Q: What does r2SCAN with spin–orbit coupling give for HfRuTe in F-43m?
A: The valence split off energy is 0.064 eV, the valence spin splitting is 9 meV and the conduction spin splitting is 0.00 meV.

Task: estimate the r2SCAN with spin–orbit coupling result for Cu$_{2}$WTe$_{4}$ in P$\bar{4}$2m.
Answer: valence split off energy 0.33 eV, valence spin splitting 12 meV, valence spin splitting coefficient α 0.28 eV Å, conduction spin splitting 100 meV and conduction spin splitting coefficient α 0.58 eV Å

Q: What does r2SCAN with spin–orbit coupling give for LiCd$_{2}$GaS$_{4}$ in I$\bar{4}$2m?
A: The valence split off energy is 0.067 eV, the valence spin splitting is 0.00 meV and the conduction spin splitting is 0.00 meV.

Task: estimate the r2SCAN with spin–orbit coupling result for Cd3BeTe4 in P-43m.
Answer: valence split off energy 0.83 eV, valence spin splitting 0.00 meV and conduction spin splitting 0.00 meV

Q: What does r2SCAN with spin–orbit coupling give for Ca2SeS in R-3m?
A: The valence split off energy is 0.28 eV, the valence spin splitting is 0.00 meV, the valence spin splitting coefficient α is 0.00 eV Å, the conduction spin splitting is 0.00 meV and the conduction spin splitting coefficient α is 0.00 eV Å.

Q: What does r2SCAN with spin–orbit coupling give for copper cadmium germanium selenide in Pc?
A: The valence split off energy is 0.14 eV, the valence spin splitting is 0.00 meV, the valence spin splitting coefficient α is 0.09 eV Å, the conduction spin splitting is 0.00 meV and the conduction spin splitting coefficient α is 0.16 eV Å.

Task: estimate the r2SCAN with spin–orbit coupling result for half-Heusler lithium zinc nitride.
Answer: valence split off energy 0.022 eV, valence spin splitting 0.00 meV and conduction spin splitting 0.00 meV

Q: What does r2SCAN with spin–orbit coupling give for LiGaSeS in Cc?
A: The valence split off energy is 0.25 eV, the valence spin splitting is 4 meV, the valence spin splitting coefficient α is 0.14 eV Å, the conduction spin splitting is 0.00 meV and the conduction spin splitting coefficient α is 0.12 eV Å.

Task: estimate the r2SCAN with spin–orbit coupling result for HgZn$_{3}$Se$_{4}$ in Pmn2$_{1}$.
Answer: valence split off energy 0.34 eV, valence spin splitting 0.00 meV, valence spin splitting coefficient α 0.06 eV Å, conduction spin splitting 0.00 meV and conduction spin splitting coefficient α 0.09 eV Å

Task: estimate the r2SCAN with spin–orbit coupling result for LiBa$_{4}$Pa$_{3}$S$_{12}$ in Im$\bar{3}$m.
Answer: valence split off energy 0.046 eV, valence spin splitting 0.00 meV, valence spin splitting coefficient α 0.00 eV Å, conduction spin splitting 0.00 meV and conduction spin splitting coefficient α 0.00 eV Å

Q: What does r2SCAN with spin–orbit coupling give for Sr2Ta2O7 in Fd-3m?
A: The valence split off energy is 0.020 eV, the valence spin splitting is 0.00 meV, the valence spin splitting coefficient α is 0.00 eV Å, the conduction spin splitting is 0.00 meV and the conduction spin splitting coefficient α is 0.00 eV Å.

Task: estimate the r2SCAN with spin–orbit coupling result for HgAl$_{2}$S$_{4}$ in Fd$\bar{3}$m.
Answer: valence split off energy 0.095 eV, valence spin splitting 0.00 meV, valence spin splitting coefficient α 0.00 eV Å, conduction spin splitting 0.00 meV and conduction spin splitting coefficient α 0.00 eV Å

Task: estimate the r2SCAN with spin–orbit coupling result for He2CaZrF6 in Fm-3m.
Answer: valence split off energy 0.031 eV, valence spin splitting 0.00 meV, valence spin splitting coefficient α 0.00 eV Å, conduction split off energy 0.099 eV and conduction spin splitting 0.00 meV

Q: What does r2SCAN with spin–orbit coupling give for FrLiCdS$_{2}$ in I$\bar{4}$m2?
A: The valence split off energy is 0.17 eV, the valence spin splitting is 2 meV, the valence spin splitting coefficient α is 0.08 eV Å and the conduction spin splitting is 0.00 meV.